- ordered Sn0.5Ge0.25Si0.25 (P6_3mc), neutral Ge(Si), 32-atom cell: MGGAC DOS near E_F (about ±0.4 eV) 0.119 states/eV per atom
- Mg2BeCd3Te6 (P3m1): DFT-r2SCAN unit-cell edge length a 4.508 angstrom, unit-cell parameter c 22.30 angstrom
- HgSnS2 (P-1): DFT-r2SCAN unit-cell edge length a 3.836 angstrom, lattice parameter b 5.342 angstrom, unit-cell parameter c 9.780 angstrom, D_calc 6.580 g/cm³, mean nearest-neighbor separation 2.551 angstrom, minimum interatomic distance 2.439 angstrom
- Fe3NbLi4O12 (P2), neutral V(Li) (site 4 of 4), 40-atom cell: PBEsol+DMFT (remark: not the ground state) largest lasting magnetic moment of any d shell in the paramagnetic regime 2.826 μB, max. instantaneous d moment 3.092 μB
- MnFr2Cl4 (I4/mmm): DFT-HSE06 calculated widest gap in the density of states around E_F 5.032 eV, calculated energy separation between the highest filled and lowest empty states 5.032 eV, largest local magnetic moment (spin contribution) 4.604 μB
- Cu2ScO4 (C2/c), La(Sc), 1 in 4: DFT-r2SCAN (remark: doubtful: the cells may differ in a second way, such as a distortion that only some of them made, so their differences needn't come from the stated change) DOS near E_F (about ±0.4 eV) 0.180 states/eV per atom, spin polarisation of the electronic states near the Fermi level 50.63 %, largest local magnetic moment (spin contribution) 0.570 μB
- (0001) Sn6AuPd8 surface (R-3), 10.9 Å film: DFT-r2SCAN (remark: doubtful) DOS near E_F (about ±0.2 eV) 0.378 states/eV per atom
- Li2TlGaSe4 (I-4), neutral Ga-on-Tl antisite, 64-atom cell, from the pure elements: PET-OMat-S (machine-learned potential) formation enthalpy -1.1 eV
- InHS (P-1), neutral V(H), 24-atom cell: TASK calculated widest gap in the density of states around E_F 2.340 eV, calculated energy separation between the highest filled and lowest empty states 2.340 eV
- CoZr3Ge2 (Pnma): vdW-DF-cx (remark: doubtful: it includes the strain energy of another functional's geometry) E_f -0.8 eV per atom
- Sn3U (Pm-3m): HLE17 (remark: not the ground state) DOS near E_F (about ±0.2 eV) 2.330 states/eV per atom, mean magnitude of the group velocity on the Fermi surface 1.336 10⁵ m/s
- CaNbB4 (P6/mmm), (11-20) surface, 6.2 Å film: SevenNet-l3i5 (machine-learned potential) surface energy per unit area 1.7 J/m^2
- ordered SnS0.5Te0.5 (Pmc2_1), Cl(Te), 1 in 8: DFT-HSE06 energy of substitution -0.1 eV
- V3WTa2C6 (C2/m), neutral v(V) (site 1 of 2), 24-atom cell: DFT-r2SCAN mean outward displacement of first-shell atoms from the defect site 0.029 angstrom, greatest distance moved by any host atom 0.110 angstrom
- CoTiGe (Pnma): DFT-r2SCAN mean atomic volume 14 Å³/atom
- Al2Pd5 (C2/c): r²SCAN+SOC (remark: doubtful: it includes the strain energy of another functional's geometry) E_f -0.7 eV per atom